First-principles data

When one NH3 molecule in organosilicate glass (SiCOH) with CH3/Si = 1/3 (Si30C10O55H30 model) (deepest energy well in a single cell, centered 2.68 Å from the closest atom of the undisturbed matrix, with a closest H–H contact of 2.51 Å) is calculated with PBE0-D3(BJ) on r2SCAN+rVV10 geometries (remark: not checked against measurements; the glass is a bond-switching model), the gas insertion energy E_ins (w.r.t. the free gas, negative for binding) is -0.44 eV.

We ran LAK on r2SCAN geometries on a Ga atom (bonded to 4 O; 3.76 Å from the defect) at interstitial H (charge +1; as a hydroxyl; nearest metals Zn at 2.4 Å, Zn at 2.4 Å, Ga at 2.7 Å, In at 2.9 Å and Zn at 3.4 Å) in amorphous InGaZnO4 of low density (4.75 g/cm³) (remark: such values missed their lab check; a learned potential made the glass) and found that its gallium-71 quadrupolar coupling C_Q is 13.1 MHz.

When tetrakis(tert-butoxo)hafnium adsorbed on bare Mo(110) surface (1.54 nm² surface unit cell) is calculated with r2SCAN+rVV10, the d_min(Hf_molecule–Mo_surface) is 2.77 angstrom, the d_min(O_molecule–Mo_surface) is 2.14 angstrom, the Δd_max(Hf–O)/d0 upon adsorption is 13 % and the Bader net charge of the adsorbate is -0.78 e.

We ran transition-state theory on RPBE//r2SCAN+rVV10 on the reaction O-HfCl3* + H2O2 → O-HfCl2(OOH)* + HCl (co-reactant's ligand exchange; following O-H* + HfCl4 → O-HfCl3* + HCl; the grafted Hf is bonded to one O and one OH of the surface) on α-cristobalite SiO2(101) with 4.9 single silanols per nm² (1.63 nm² cell) (remark: r2SCAN+rVV10 missed its lab check on barriers; the products lie above the transition state) and found that its log k (base 10, s⁻¹) referenced to the adsorbed state, T = 300 °C is 6.8 and its log k (base 10, s⁻¹) referenced to the adsorbed state, T = 400 °C is 7.5.

When the thermal ALD cycle IrCl(CO)3 / purge / CH3CH2OH / purge for Ir on Ir(111) (doses: 10 Pa for 2 s then 100 Pa for 10 s, with 5 s purges) is calculated with a mean-field microkinetic model on RPBE//rev-vdW-DF2 (worse than guessing on published processes) (remark: this model missed its lab check; the model has no sink for the precursor's carbon, so any that stays limits growth; no growth of Ir; that may be false, as this functional puts deposition too far uphill), the net growth per cycle (GPC) of Ir at 100 °C is 0.00 atoms/nm².

We ran r2SCAN+rVV10 on an unsupported 6-cation-layer (100) slab cleaved from ferroelectric o-Hf0.5Zr0.5O2 (Pca21) (c is the polar axis, cation planes alternate between Hf and Zr, top and bottom surfaces each carry 1 excess O as peroxide per cell (26 Å²)) (remark: not checked against measurements) and found that its average M–O_2c bond length on the positive polar face is 2.01 angstrom, its mean Bader charge qB of μ_2-O at the surface on the positive side of the polarization is -1.24 e, its average M–O_3c bond length on the positive polar face is 2.10 angstrom, its mean Bader charge qB of μ_3-O at the surface on the positive side of the polarization is -1.31 e, its average M–O_4c bond length on the positive polar face is 2.23 angstrom and its mean Bader charge qB of μ_4-O at the surface on the positive side of the polarization is -1.34 e.

When half-Heusler MgCuBi (DFT-r2SCAN optimised crystal structure) is calculated with HSE06, the average Fermi velocity is 8.45 ×10⁵ m/s.

When the gas-phase ligand-exchange TS for SiH2I2 + Al(CH3)3 → SiHI2CH3 + AlH(CH3)2 (via the spin-singlet route) is calculated with ωB97X-D3(BJ), the magnitude of the imaginary wavenumber is 144 cm⁻¹, the length of the extra silicon-aluminum bond connecting the two reaction partners is 2.60 angstrom, the Si-Al MBO (additional reactant–reactant bond) is 0.28 and the sum of Hirshfeld charges on the atoms of the first reactant is -0.10 e.

When the gas-phase abstraction Pt(CH3)2(cod) + H → Pt(CH2)(CH3)(cod) + H2 (cod: 1,5-cyclooctadiene) is calculated with ωB97M-V//ωB97X-D3(BJ), the Eckart tunneling correction factor for the highest transition state at 100 °C is 3.9, the Eckart tunneling correction factor for the highest transition state at 200 °C is 2.3, the Eckart tunneling correction factor for the highest transition state at 300 °C is 1.8 and the Eckart tunneling correction factor for the highest transition state at 400 °C is 1.5.

We ran rev-vdW-DF2 on NO* on W(110) (1.14 nm² surface supercell) and found that its work function Φ at 14.1 nm⁻² is 7.03 eV, its mean net charge per adsorbate from Bader analysis, coverage 14.1 per nm² is -0.60 e, its work function Φ at 15.8 nm⁻² is 6.87 eV and its mean net charge per adsorbate from Bader analysis, coverage 15.8 per nm² is -0.58 e.

When an adlayer of atomic Cl on Si-terminated ZrSi2(021) (axes c < a < b) (0.92 nm² cell) is calculated with rev-vdW-DF2 (remark: not checked against measurements; the surface itself rearranges; may be far too high, as forms that rebuild the surface were set aside), the ΔEf per adsorbate at 9.8 nm^-2 vs. Cl2(g), mean is -2.03 eV and the ΔEf per adsorbate at 10.9 nm^-2 vs. Cl2(g), mean is -1.96 eV.

When a Ga atom (bonded to 4 O at 1.81 to 1.85 Å) in a-InGaZnO (In:Ga:Zn = 1:1:2) (quenched structure 4, no defects) is calculated with HSE06 on r2SCAN geometries (remark: such values missed their lab check; a learned potential made the glass), the gallium-71 quadrupolar coupling C_Q is -14.4 MHz.

When the reaction SiH2Cl2(g) → SiH2Cl* + Cl* (dissociative adsorption; SiH2Cl goes to the As atom and Cl to the Si atom) at the two atoms of one dimer (bare Si and bare As) on otherwise H-covered Si(001)-2×1 (2.36 nm² cell) is calculated with HSE06-D3(BJ)//r2SCAN+rVV10 (remark: not checked against measurements; its electronic state is in doubt), the energy change on going from the separated reactants to the product is -0.59 eV.

We ran r2SCAN+rVV10 on Hf substituting for Zr in free-standing monolayer 1T-ZrS2 and found that its favoured charge state q for EF in the middle of the gap is 0.00 e.

We ran PBEsol on r2SCAN+rVV10 geometries on ferroelectric t-PbTiO3(001) (P4mm) between (001)-oriented platinum plates with no voltage across them (21 cation planes thick, ending in TiO2, fcc Pt strained to fit the film, abrupt single-domain model) (remark: the same calculation in HSE06 missed its lab check; a band edge may be pinned at the Fermi level) and found that its electron barrier height for polarization directed away from the interface is 0.70 eV, its electron barrier height for polarization directed toward the interface is 0.25 eV, its hole Schottky barrier height with polarization pointing away from the interface is 0.99 eV and its Φp (P pointing toward the interface) is 1.44 eV.

We ran LAK ΔSCF on r2SCAN geometries on a Ti atom (bonded to 6 N at 1.74 to 2.55 Å; bonded to the added N; 0.3 Å outside the electrode's outer plane) at N on O's site (2.1 Å into the amorphous HfO2 from the electrode's outer plane) in a stack of TiN(001)/a-HfO2/TiN(001) MIM structure with 5.2 added oxygen atoms per nm² (remark: atoms' shifts narrowly missed their lab check; one small model of the interface; the stack has a lower, rebuilt form) and found that its EB(Ti 2p, with defect) − EB(Ti 2p, same atom without defect) is -0.76 eV.

When tetrakis(dimethylamido)molybdenum adsorbed on hydroxylated monoclinic ZrO2(-111) with 4.5 bridging OH nm⁻² (1.33 nm² surface unit cell) is calculated with r2SCAN+rVV10 (remark: includes a rearrangement of the surface), the d_min(N_molecule–Zr_surface) is 2.40 angstrom, the d_min(Mo_molecule–O_surface) is 2.22 angstrom, the Δd_max(Mo–N)/d0 upon adsorption is 11 % and the Bader net charge of the adsorbate is 0.06 e.

When (001)-oriented polar orthorhombic Hf0.5Zr0.5O2 (space group Pca2_1) between short-circuited zirconium-terminated ZrN(111) electrodes (8-cation-layer ordered-alloy film, NaCl-type ZrN coherently strained to it, single domain, atomically abrupt interfaces, cubic fluorite as the polarization reference) is calculated with r2SCAN+rVV10 (remark: not checked against measurements; the electrode is strained by up to 6.7%), the strain normal to the interface at the film's mid-thickness, taking bulk with the same in-plane lattice as zero is 0.2 %.

We ran r2SCAN+rVV10 on perovskite-phase CaTiO3 with Hf occupying 1 of the Ti sites in 8 formula units (cell relaxed at zero pressure) (remark: not checked against measurements) and found that its formation energy relative to 0.875 perovskite CaTiO3 + 0.125 perovskite CaHfO3 is 36.2 meV per formula unit.

We ran harmonic transition-state theory on optB88-vdW//rev-vdW-DF2 on the reaction acac* + HI* → Hacac* + I* on Ru(0001) (Hacac: acetylacetone (enol), acac: acetylacetonate) (remark: the same calculation in rev-vdW-DF2 missed its lab check on barriers) and found that its log10(k_rev/s⁻¹) at 300 °C, per site at unit coverages is -1.1.

When Si-doped InGaZnO4 (R3m, 25% of Ga sites substituted, 3.1×10²¹ cm⁻³) (non-SOC calculation, crystal with distinct Ga and Zn layers, ordered array of charge-neutral dopants, undoped lattice constants from r2SCAN) is calculated with HSE06 on r2SCAN geometries (remark: this method missed its lab check), the calculated doping-induced change in the separation of the host-like conduction and valence band edges is -0.258 eV.

When P21/c HfO2 with 6.25% of the cations replaced by Sn (Hf30Sn2O64 SQS supercell, one configuration, matched to the polar phase's (111) plane at 0% biaxial strain, own lowest-energy orientation) is calculated with r2SCAN+rVV10 (remark: not checked against measurements; the monoclinic phase is strongly distorted), the shortest edge length of the pseudo-cubic unit cell is 5.042 angstrom, the length of the middle pseudocubic axis is 5.162 angstrom and the maximum pseudocubic lattice parameter is 5.391 angstrom.

We ran HSE06 ΔSCF on r2SCAN geometries on a Zn atom (neighbours O at 1.96, 2.03, 2.04 and 2.07 Å; nearest metal Zn at 3.05 Å; 2.4 Å from the defect) at interstitial H (charge +1; as a hydroxyl; nearest metals Zn at 2.4 Å, Zn at 2.4 Å, Zn at 2.6 Å, Zn at 2.8 Å and Zn at 2.8 Å) in amorphous Ga-Zn oxide (Ga:Zn = 1:5) (remark: not checked against measurements; a learned potential made the glass; includes a lasting rearrangement of the glass; without the cell's charged background, about 0.2 eV higher per unit of positive charge) and found that its zinc 2p core-level binding energy minus its mean value in the film without defects is 0.68 eV.

When the reaction Si-H* + MoO2Cl2 → Si-MoO2Cl* + HCl (ligand exchange on a hydrogen-ended surface) on H-terminated Si(111) with one H per top-layer Si atom (surface cell area 1.15 nm²) is calculated with RPBE//r2SCAN+rVV10 (remark: not checked against measurements), the activation barrier from the adsorbed state is 1.84 eV, the TS energy vs. separated reactants is 2.06 eV, the Ea,rev (from adsorbed products) is 0.96 eV and the overall activation energy, largest rise from any state to a later one, with desorption included is 2.06 eV.

We ran scalar-relativistic r2SCAN on an isolated pair of neutral Ni and Ga atoms (lowest electronic state found) and found that its highest occupied one-electron energy level at an internuclear separation of 2 Å is -4.58 eV.

When zirconium silicon telluride (ZrSiTe) (P4/nmm) (DFT-r2SCAN optimised crystal structure) is calculated with HSE06 + Boltzmann transport with a constant mean free path (remark: the same calculation in r2SCAN missed its lab check; without dispersion, so weakly bound layers or chains may lie too far apart; so anisotropic that a polycrystal's value can lie far from the mean), the 1/(e·abs(mean RH)) at 295 K is 0.676 ×10²² cm⁻³ and the ratio of Hall mobility to mean free path (in nm) at 295 K is 3.12 cm²/Vs.

We ran rev-vdW-DF2 on adsorbed O atoms on the Si-terminated RhSi(011) facet, MnP prototype, axis order b < a < c (1.58 nm² surface supercell) (remark: not checked against measurements) and found that its ΔEf per adsorbate at 0.6 nm^-2 vs. O2(g), mean is -2.28 eV.

When gas-phase Rh(CO)2⁺ production via e⁻ + Rh(CO)2(NO) → Rh(CO)2⁺ + NO + 2e⁻ is calculated with r2SCAN-D4//ωB97X-D3(BJ) (remark: not checked against measurements; a ground state's spin is unsure), the 0 K thermochemical threshold energy is 10.33 eV.

We ran PBEsol ΔSCF on r2SCAN+rVV10 geometries on an N atom (bonded to 2 H and C, and to Ti of the surface) of intact adsorbed aniline on clean (001)-oriented C54 TiSi2 surface (θ = 0.64 nm⁻²) (remark: not checked against measurements; the thin slab distorts; the surface is metastable, as it has a lower form; a bond of the surface opens) and found that its core-level N 1s binding-energy shift (relative to N bonded to 2 H and C in gaseous aniline, after adding the adsorbate-free surface's work function) is -0.61 eV.

When an H-occupied O vacancy in amorphous In-Zn oxide with In:Zn = 1:3 (averaged across sites, EF at the CBM, relative to half the O2 and half the H2 energies) is calculated with HSE06 (remark: a learned potential made the glass; not checked against measurements), the E_form, charge state +1 is 2.85 eV.

When Ag incorporated on the W sublattice (AgW) in 2H-tungsten diselenide (under the most favourable growth conditions for the dopant, Δμ_Ag = -0.16 eV and Δμ_W = -1.74 eV relative to the elemental phases) is calculated with r2SCAN+rVV10 with HSE06 band edges (remark: a lower state may be missing; not checked against measurements), the formation energy E_f of the defect with charge 0 for a Fermi level at the top of the valence band is 3.79 eV, the formation energy E_f of the defect with charge -1 for a Fermi level at the top of the valence band is 4.48 eV and the formation energy ΔEf with the Fermi level at the center of the bandgap is 3.73 eV.

When a surface Ti atom (bonded to 5 N, and to O of the adsorbate; 0.1 Å below the adsorbate-free surface's top heavy atom) beside intact adsorbed AlMe2(OiPr) on clean TiN(100) (θ = 0.86 nm⁻²) is calculated with PBEsol ΔSCF on r2SCAN+rVV10 geometries (remark: its lab check passed, but had no case like this; its calibration, in a metal, may not carry over), the BE(Ti 2p3/2) relative to the Fermi edge with single-line experimental calibration is 454.92 eV.